r2SCAN+rVV10 predicts that the removal of one surface atom as SiBr4(g) on silicon (111), monolayer hydrogen-terminated (one H per top Si atom), after 5.2 H per nm² are replaced by bromine (periodic surface cell, 1.15 nm² in area) (remark: not checked against measurements; an upper bound) has a removal energy at the easiest site found, with any ligands taken from the surface of 6.94 eV.
r2SCAN+rVV10 predicts that the removal of one surface atom as AuBr(g) on initially bare Au(100), after adsorbing 5.9 Br per nm² (1.34 nm² cell) (remark: not checked against measurements; an upper bound) has a removal energy at the easiest site found, with any ligands taken from the surface of 3.70 eV.
HSE06//r2SCAN+rVV10 gives the removal of one surface atom as SiF4(g) on Si0.5Ge0.5(100)-(2×1), one H on each dimer atom, with 6.5 H nm⁻² subsequently substituted by F (periodic surface cell, 1.23 nm² in area) (remark: not checked against measurements; a rebuilt layer, which a real surface needn't reach; an upper bound; one random arrangement of the alloy) a removal energy at the easiest site found, with any ligands taken from the surface of 1.44 eV.
HSE06//r2SCAN+rVV10 predicts that the removal of one surface atom as GeF4(g) on initially bare Ge(100), with buckled dimers (p(2×2)), after adsorbing 9.4 F per nm² (1.28 nm² cell) (remark: not checked against measurements; a rebuilt layer, which a real surface needn't reach; an upper bound) has a removal energy at the easiest site found, with any ligands taken from the surface of 1.71 eV.
RPBE//r2SCAN+rVV10 predicts that the removal of one surface atom as TiF4(g) on initially bare TiN(100), after replacing 5.6 N per nm² by 3 F each (periodic surface cell, 0.71 nm² in area) (remark: not checked against measurements; a rebuilt layer, which a real surface needn't reach; an upper bound) has a removal energy at the easiest site found, with any ligands taken from the surface of 0.69 eV.
rev-vdW-DF2//r2SCAN+rVV10 gives the removal of one surface atom as Pd(g) on initially bare Pd(110), after adsorbing 7.0 Cl per nm² (0.86 nm² cell) (remark: not checked against measurements; an upper bound; its electronic state is in doubt; r2SCAN+rVV10's magnetism here may be an artefact) a removal energy at the easiest site found, with any ligands taken from the surface of 4.22 eV.
RPBE//r2SCAN+rVV10 predicts that the removal of one surface atom as PF3(g) on InP(110) slab with 4.1 HF per nm² adsorbed on its originally bare surface (periodic surface cell, 1.47 nm² in area) (remark: not checked against measurements; a rebuilt layer, which a real surface needn't reach; an upper bound) has a removal energy at the easiest site found, with any ligands taken from the surface of 0.86 eV.
rev-vdW-DF2//r2SCAN+rVV10 gives the removal of one surface atom as AlH3(g) on Al(111) + 4.8 H/nm² (adsorbed on the bare surface) (periodic surface cell, 0.83 nm² in area) (remark: not checked against measurements; a rebuilt layer, which a real surface needn't reach; an upper bound) a removal energy at the easiest site found, with any ligands taken from the surface of 1.25 eV.
rev-vdW-DF2//r2SCAN+rVV10 gives the removal of one surface atom as H2O(g) on initially bare m-ZrO2(-111) after adsorption of 6.8 HCl/nm² (periodic surface cell, 1.33 nm² in area) (remark: not checked against measurements; a rebuilt layer, which a real surface needn't reach; an upper bound) a removal energy at the easiest site found, with any ligands taken from the surface of 1.21 eV.
r2SCAN+rVV10 gives the removal of one surface atom as Mo(g) on Mo(110) + 14.3 H/nm² (adsorbed on the bare surface) (periodic surface cell, 0.84 nm² in area) (remark: not checked against measurements; an upper bound) a removal energy at the easiest site found, with any ligands taken from the surface of 7.76 eV.
r2SCAN+rVV10 predicts that the removal of one surface atom as AlCl3(g) on initially bare amorphous Al2O3, after adsorbing 2.7 HCl per nm² (1.11 nm² cell) (remark: not checked against measurements; a rebuilt layer, which a real surface needn't reach; an upper bound; one patch of a glass that a learned potential made) has a removal energy at the easiest site found, with any ligands taken from the surface of 7.29 eV.
r2SCAN+rVV10 predicts that the removal of one surface atom as H2O(g) on amorphous HfO2 with 6.7 OH per nm², after adsorbing 1.7 HCl per nm² (1.20 nm² cell) (remark: not checked against measurements; an upper bound; one patch of a glass that a learned potential made) has a removal energy at the easiest site found, with any ligands taken from the surface of 1.24 eV.
HSE06//r2SCAN+rVV10 gives the removal of one surface atom as GaCl3(g) on hydroxylated β-Ga2O3(010) (starting terminal/bridging OH = 5.8/5.8 nm⁻²) with Cl substituting for OH at a coverage of 5.8 Cl nm⁻² (periodic surface cell, 1.37 nm² in area) (remark: not checked against measurements; an upper bound) a removal energy at the easiest site found, with any ligands taken from the surface of 2.70 eV.
rev-vdW-DF2//r2SCAN+rVV10 gives the removal of one surface atom as NiO(g) on initially bare NiAl(110), after adsorbing 26.0 O per nm² (0.92 nm² cell) (remark: not checked against measurements; a rebuilt layer, which a real surface needn't reach; an upper bound) a removal energy at the easiest site found, with any ligands taken from the surface of 7.29 eV.
rev-vdW-DF2//r2SCAN+rVV10 gives the removal of one surface atom as Cu(g) on Cu(111) + 13.7 N/nm² (adsorbed on the bare surface) (periodic surface cell, 0.66 nm² in area) (remark: not checked against measurements; a rebuilt layer, which a real surface needn't reach; an upper bound) a removal energy at the easiest site found, with any ligands taken from the surface of 3.53 eV.
rev-vdW-DF2//r2SCAN+rVV10 predicts that the removal of one surface atom as H2O(g) on hydroxylated rutile SnO2(110), with 4.7 terminal OH and 4.7 bridging OH per nm², after adsorbing 1.6 HF per nm² (periodic surface cell, 1.29 nm² in area) (remark: not checked against measurements; an upper bound; sensitive to the slab's thickness) has a removal energy at the easiest site found, with any ligands taken from the surface of 0.73 eV.